Computed values

Crystal & Symmetry & Case & Theory & Remark & Result \\
\hline
surface reaction ZrCl$_4$* + AlI$_2$* → AlClI$_2$* + ZrCl$_3$* on Al-terminated D0_23-ZrAl$_3$(110) & - & - & r²SCAN+rVV10//rev-vdW-DF2 & this method puts whole depositions too far uphill & reaction energy with each species adsorbed separately 0.61 eV \\
amorphous ternary oxide containing indium and zinc in a mole ratio of 1 to 1 & - & O atom (neighbours Zn at 1.95 Å (which has 4 O), Zn at 1.96 Å (4 O), In at 2.10 Å (3 O), In at 2.51 Å (5 O); 2.86 Å from the defect) at an O vacancy (charge 0; the missing O was bonded to 1 In and 2 Zn; nearest metals In at 1.2 Å, Zn at 1.8 Å, Zn at 1.8 Å, In at 3.4 Å and Zn at 3.5 Å), convolved with a 1 eV broadening function, energies calibrated on the observed peak of ZnO & LAK with a full core hole on r²SCAN geometries & such values missed their lab check; a learned potential made the glass & E$_{peak}$ (O K-edge XAS, peak 5 of 5) 546.9 eV \\
alpha-quartz SiO$_2$ & - & interstitial Ir, charge +2, spin 1/2, about C1 symmetry, nucleus: O with 2 Si at 1.68 to 1.70 Å and 1 Ir at 2.19 Å, 2.19 Å from the atom with the most spin & HSE06 hybrid DFT & - & ¹⁷O principal hyperfine coupling constant (smallest in magnitude) -1.32 MHz; ¹⁷O A-tensor eigenvalue of intermediate magnitude -1.91 MHz; ¹⁷O principal hyperfine coupling constant (largest in magnitude) -3.99 MHz; core spin-polarisation contribution to A$_{iso}$(¹⁷O) -0.10 MHz \\
interstitial H near the interface of amorphous Al2O3 on bixbyite In2O3(001) & - & 0.6 Å into the amorphous Al2O3 from interface 2, bonded to 1 O at charge +1, bonded to 2 Al at charge -1 & TASK & one site in one model; its depth differs with its charge; the same calculation in HSE06 missed its lab check & effective electron correlation energy, U_eff, of the defect in charge state 0 -3.94 eV \\
gas-phase dissociative ionization e⁻ + MoO2(OiPr) → MoO(OiPr)⁺ + O + 2 e⁻ & - & - & CCSD(T)//ωB97X-D3(BJ) & not checked against measurements; some of this molecule's thresholds have a large triples correction & reaction threshold energy from thermochemistry at 0 K 13.99 eV \\
SiMe3(OMe) adsorbed on bare monoclinic HfO2(-111) & - & intact molecule, surface coverage 0.76 nm^-2 & RPA+rSE@PBEsol//r²SCAN+rVV10 & not checked against measurements & energy of adsorption, negative when adsorption is favorable -1.41 eV \\
step Ti(c-CCHCHCHCH)Cl$_3$(ad) → TiCl$_3$(ad) + c-CCHCHCHCH(ad) at the Si/Ti-terminated (0001) face of Ti$_5$Si$_3$ & - & - & RPBE//rev-vdW-DF2 & a bond is so stretched that an adsorbate may be little more than its pieces; the program warned about an electronic state & reaction barrier measured from the adsorbed reactant 0.25 eV \\
low-density amorphous structure of InGaZnO$_4$ at 5.24 grams per cubic centimetre & - & O atom (bonded to 2 Ga and 1 Zn; 2.98 Å from the defect) at an O vacancy with one H 2.8 Å away (charge -1; as H on metal; the missing O was bonded to 2 Ga and 2 Zn; the metals nearest to the vacant site are Ga at 1.5 Å, Ga at 1.6 Å, Zn at 2.5 Å, Zn at 2.8 Å and Ga at 3.6 Å) & LAK on r²SCAN geometries & such values missed their lab check; a learned potential made the glass; metals trap two of the electrons, and in HSE06 such forms are almost never as stable as charge +1 & oxygen-17 quadrupolar coupling C_Q 5.03 MHz \\
rhombohedral LaAlO$_3$ & - & La-site B, chemical potentials referenced to the elemental phases & HSE06 hybrid DFT & a lower state may be missing; a hybrid suits this metal reservoir poorly; not checked against measurements & defect formation energy at mid-gap 5.75 eV; favoured charge state with the Fermi energy at the middle of the band gap 0.00 e; formation energy (charge +1, Fermi level at VBM) 5.29 eV; formation energy (charge 0, Fermi level at VBM) 5.75 eV \\
Pd_i in amorphous Si$_3$N$_4$ & - & q = +2 e, Fermi level in mid-gap, arithmetic mean over the global-minimum sites of the cells & r²SCAN+rVV10 on r²SCAN geometries & not checked against measurements; a learned potential made the glass; the guest binds to a flaw of the glass in some cells; the glass settled further in some cells & solution energy relative to bulk Pd 3.35 eV; solution energy relative to a free Pd atom -1.09 eV \\
interstitial O near the interface of amorphous HfO2 on amorphous InGa3Zn2O8 & - & 3.4 Å into the amorphous HfO2 from interface 2, bonded to 2 Hf + 1 O at charge +2, bonded to 3 Hf at charge -2 & TASK & one site in one model; the glass itself may hold the carrier; includes a wider rearrangement of the stack; the defect moves or rebonds away from this site; not converged with the cell's size; its depth differs with its charge; the same calculation in HSE06 missed its lab check & thermodynamic charge-state transition energy (+1/-2) measured from the valence band top of amorphous InGa$_3$Zn$_2$O$_8$ 0.53 eV \\
a-In–Ga–Zn–O with cation ratio In:Ga:Zn = 2:1:3 & - & 12 Ga atoms, melt-quench model no. 6, without defects & LAK on r²SCAN geometries & such values missed their lab check; a learned potential made the glass & mean abs(C_Q) of Ga-71 over all sites 15.1 MHz; mean abs(C_Q) of ⁷¹Ga (8 sites, Ga–O CN = 4) 15.4 MHz; mean abs(C_Q) of ⁷¹Ga (4 sites, Ga–O CN = 5) 14.6 MHz \\
reaction HF* → F* + H* on Si-terminated MnP-type RhSi(011) (axes b < a < c) precovered with 10.1 F per nm² & - & in-plane cell area 1.58 nm² & optB88-vdW//rev-vdW-DF2 & the same calculation in rev-vdW-DF2 missed its lab check on clean surfaces' barriers; the surface itself rearranges; the layer rearranges into a lower form than its reference; the layer has a lower arrangement that the search missed; counts from the reactant's rearranged layer; the top may be too high, as its layer is in a higher form than the reactant's; may include a further rebuilding of the surface & reaction barrier measured from the adsorbed reactant 0.49 eV \\
Co diffusion along the coincidence interface of Ru(0001) with Si-terminated 3C-SiC(111) & - & 4:3 supercell match, relative rotation 30°, with the strain (1.4% and 1.4%) applied to SiC & DFT (PBEsol) & the same calculation in r2SCAN missed its lab check; an idealized interface & segregation energy referenced to the solute's lowest-energy site in bulk Ru (negative values favor segregation) -0.31 eV \\
α-Al$_2$O$_3$ & - & defect pair of Al-site Zn and O-site C, Q = -1, S = 1, ~C1 & DD-PBE0 on HSE06 geometries & - & total spin population on the Al atoms 0.13 electrons; total spin population on the C atoms 1.43 electrons; total spin population on the O atoms 0.35 electrons; total spin population on the Zn atoms 0.08 electrons \\
zincblende GaP & #216 & Ga-site Ta, total magnetization (μB): 2 for q = 0, 1 for q = -1 & r2SCAN meta-GGA & the spin is unsure; such values missed their lab check & Franck–Condon energy E$_{FC}$ in final charge state 0, from the ground-state geometry of initial charge state -1 0.07 eV; dimensionless Huang–Rhys coupling constant S for the defect relaxing in charge state 0 from its charge -1 geometry 2.7; accepting-mode phonon energy ħΩ for charge state 0, along the 0/-1 configuration coordinate 22 meV; Franck–Condon energy E$_{FC}$ in final charge state -1, from the ground-state geometry of initial charge state 0 0.07 eV; dimensionless Huang–Rhys coupling constant S for the defect relaxing in charge state -1 from its charge 0 geometry 2.6; accepting-mode phonon energy ħΩ for charge state -1, along the 0/-1 configuration coordinate 22 meV \\
a free-standing (-111) film of 6 cation layers cut from monoclinic (P21/c) ZrO2 & - & bare, doped with 1 Mg for Zr and 1 O vacancy per 44 Å² cell, dopants in the second cation layer & r²SCAN+rVV10 & not checked against measurements; includes a move of the O vacancy to the surface; the k-mesh can miss a band edge & dopant-side surface ionization potential 6.19 eV; ionisation potential of the surface furthest from the dopants 6.84 eV; EA (surface nearest the dopants) 2.29 eV; electron affinity of the far surface 2.94 eV; calculated energy gap (counting any surface states) 3.91 eV \\
SiO$_2$-on-silicon system with (001) substrate orientation & - & O atom (bonded to 2 Si at 1.61 to 1.66 Å with an angle of 135°; 3.6 Å from the defect's centre; 0.5 Å into the Si from the interface) at a Si dangling bond (backed by three Si, a model of the Pb1 centre) with Sb in place of the Si (charge 0; 0.3 Å into the Si from the interface) in a stack & HSE06 ΔSCF & atoms' shifts narrowly missed their lab check; one small model of the interface & XPS binding-energy shift of O 1s from the same atom's defect-free value 0.04 eV \\
(V_N + 2H) defect near the interface of Si$_3$N$_4$ with the Si(001) substrate & - & 3.7 Å from interface 1 on the amorphous Si$_3$N$_4$ side & HISS & one site in one model; the passivant doesn't stay bonded at the defect; the defect moves or rebonds away from this site; the same calculation in HSE06 missed its lab check & trap energy E$_T$ − E$_V$ for the +1/-1 transition, referenced to the Si valence band 0.97 eV \\
the aqueous cleavage of the Si-O bond of Si(CH3)(OH)2-OSiH3 (a cluster model of a low-k organosilicate) by water & - & no further explicit waters, etchant at 1 mol/L, associative path & r²SCAN-D4/SMD//B3LYP-D4 & this method missed its lab check & largest free energy barrier at 25 °C measured from the reactants or any preceding minimum 144.3 kJ/mol; base-10 logarithm of the per-bond Eyring rate (s⁻¹) in neat water at 25 °C -12.5 \\
reaction NiCp(NO)* → Ni(Cp)* + NO* on Si-terminated NiSi2(111) precovered with 5.2 CH3 per nm² & - & in-plane cell area 1.15 nm² & RPBE//rev-vdW-DF2 & - & transition-state level on the energy profile, with the gas-phase reactant as zero 1.26 eV \\
O interstitial near the amorphous HfO$_2$/monolayer WS$_2$ interface & - & depth of 3.7 Å in amorphous HfO$_2$ from interface 2, 2 Hf neighbor(s) in charge state 0, 4 Hf neighbor(s) in charge state -2 & HSE06+D3(BJ) & one site in one model; its depth differs with its charge & net spin moment of the cell at charge -2 0.00 μB; shortest bond length of the O atom, to Hf, charge state -2 2.059 Å; net atomic charge on the O atom from IAO population analysis, charge state -2 -0.81 e \\
MgO & Fm-3m & in tension along [100], other stresses relaxed & DFT (PBEsol) & past the first instability in r2SCAN & σ$_{true}$ (tension, ε = 10%) 14.0 GPa \\
AlP (F-43m) with Se on 6.25% of the P sites (1.5×10²¹ cm⁻³) & - & periodic array of neutral dopants, at the undoped r2SCAN lattice, no spin-orbit coupling & HSE06 on r²SCAN geometries & not checked against measurements & scattering potential of the dopant for conduction electrons (product of cell volume and r.m.s. matrix element, wave vector change 1.15 Å⁻¹, 0.00 eV from the band edge) 75 eV Å³ \\